DFT results

formula, space group, functional, remark, "energy of mixing ΔE_mix (reference states: AlNbO4 and AlTaO4, both in space group I41md) [meV per atom]"
orthorhombic Al2TaNbO8, "Imm2, #44", WC, doubtful: it includes the strain energy of another functional's geometry, 0.135